1. wurtzite AlAs [P63mc]: PBE+D3 Voigt–Reuss–Hill shear modulus 38.78 GPa, Young's modulus (Voigt–Reuss–Hill average) 98.39 GPa, single-crystal elastic constant C11 127.3 GPa, single-crystal elastic constant C12 48.78 GPa, single-crystal elastic constant C13 33.65 GPa [experiment: AlAs (F-43m): shear modulus 42.4 GPa, Young's modulus 116 GPa]
2. NaAlGe [F$\bar{4}$3m, cubic]: DFT (PBEsol) Voigt–Reuss–Hill shear modulus 33.58 GPa, Young's modulus (Voigt–Reuss–Hill average) 81.74 GPa, single-crystal elastic constant C11 104.8 GPa, single-crystal elastic constant C12 19.80 GPa, single-crystal elastic constant C44 28.66 GPa
3. hexagonal WSi2 [P6222]: DFT (PBEsol) Voigt–Reuss–Hill shear modulus 157.0 GPa, Young's modulus (Voigt–Reuss–Hill average) 385.2 GPa, single-crystal elastic constant C11 452.5 GPa, single-crystal elastic constant C12 87.00 GPa, single-crystal elastic constant C13 149.4 GPa, single-crystal elastic constant C33 440.7 GPa [experiment: WSi2 (I4/mmm): shear modulus 204 GPa, Young's modulus 468 GPa]
4. Pd$_{3}$NiSi$_{8}$ [Cmmm, orthorhombic]: SevenNet-l3i5 (machine-learned potential) Voigt–Reuss–Hill shear modulus 7.20 GPa, Young's modulus (Voigt–Reuss–Hill average) 21.18 GPa
5. scandium nitride [P6$_{3}$/mmc, hexagonal], NiAs-type starting geometry: DFT (PBEsol) (remark: doubtful) Voigt–Reuss–Hill shear modulus 128.8 GPa, Young's modulus (Voigt–Reuss–Hill average) 317.6 GPa, Poisson's ratio (Voigt–Reuss–Hill average) 0.233, aggregate compressional wave velocity V$_{P}$ 9.348 km s⁻¹, transverse wave speed c$_{T}$ in a polycrystalline solid 5.513 km s⁻¹, elastic-constant Debye temperature T$_{D}$ 804.4 K [experiment: ScN (Fm-3m): Debye temperature 721 K]
6. SnTiC$_{2}$ [R$\bar{3}$m, rhombohedral]: SevenNet-l3i5 (machine-learned potential) Voigt–Reuss–Hill shear modulus 121.9 GPa, Young's modulus (Voigt–Reuss–Hill average) 309.9 GPa, single-crystal elastic constant C11 417.8 GPa, single-crystal elastic constant C12 151.8 GPa, single-crystal elastic constant C13 123.6 GPa, single-crystal elastic constant C33 400.4 GPa
7. MoAg [Pm$\bar{3}$m, cubic]: EAM (force field) (remark: doubtful: the cell is unstable against strain in DFT) Voigt–Reuss–Hill shear modulus 78.68 GPa, Young's modulus (Voigt–Reuss–Hill average) 210.7 GPa, single-crystal elastic constant C11 291.5 GPa, single-crystal elastic constant C12 181.8 GPa, single-crystal elastic constant C44 100.2 GPa, Poisson's ratio (Voigt–Reuss–Hill average) 0.339
8. SiGe [Imm2, orthorhombic]: DFT (PBE) Voigt–Reuss–Hill shear modulus 41.07 GPa, Young's modulus (Voigt–Reuss–Hill average) 102.5 GPa, Poisson's ratio (Voigt–Reuss–Hill average) 0.247, hardness (Vickers, empirical estimate) 6.202 GPa, aggregate compressional wave velocity V$_{P}$ 5.825 km s⁻¹, transverse wave speed c$_{T}$ in a polycrystalline solid 3.376 km s⁻¹
9. SnSi2 [I-4m2]: DFT (PBE) Voigt–Reuss–Hill shear modulus 43.72 GPa, Young's modulus (Voigt–Reuss–Hill average) 106.8 GPa, single-crystal elastic constant C11 128.4 GPa, single-crystal elastic constant C12 21.22 GPa, single-crystal elastic constant C13 41.85 GPa
10. SnPbSi6 [R3m]: GFN1-xTB (tight binding) Voigt–Reuss–Hill shear modulus 18.46 GPa, Young's modulus (Voigt–Reuss–Hill average) 48.85 GPa, single-crystal elastic constant C11 94.25 GPa, single-crystal elastic constant C12 43.00 GPa, single-crystal elastic constant C13 19.95 GPa, single-crystal elastic constant C33 70.63 GPa
11. Al$_{2}$NP [P3m1, trigonal]: DFT-LDA Voigt–Reuss–Hill shear modulus 59.80 GPa, Young's modulus (Voigt–Reuss–Hill average) 153.6 GPa, single-crystal elastic constant C11 192.0 GPa, single-crystal elastic constant C12 81.57 GPa, single-crystal elastic constant C13 67.41 GPa, single-crystal elastic constant C33 256.4 GPa
12. RuNi$_{2}$Cu [P$\bar{6}$m2, hexagonal]: PET-OMat-S (machine-learned potential) Voigt–Reuss–Hill shear modulus 79.18 GPa, Young's modulus (Voigt–Reuss–Hill average) 209.1 GPa, single-crystal elastic constant C11 309.8 GPa, single-crystal elastic constant C12 145.0 GPa, single-crystal elastic constant C13 130.3 GPa, single-crystal elastic constant C33 313.0 GPa